{"compound": "one Ne atom on free-standing graphene with a ten-atom hole (two fused rings) whose 8 rim atoms each carry one H", "method": "RPBE-D3(0) on r²SCAN+rVV10 geometries", "remark": "r2SCAN+rVV10 missed its lab check on the few such cases measured; partly strain, at r2SCAN+rVV10's lattice constant", "activation energy for permeation from the physisorbed state [eV]": 0.008}
{"compound": "isolated H2O molecule on unsupported graphene with a V_10 pore (two fused hexagons removed) terminated by 8 H atoms, one per edge atom", "method": "rev-vdW-DF2 on r²SCAN+rVV10 geometries", "remark": "r2SCAN+rVV10 missed its lab check on the few such cases measured; partly strain, at r2SCAN+rVV10's lattice constant", "activation energy for permeation from the physisorbed state [eV]": 0.254}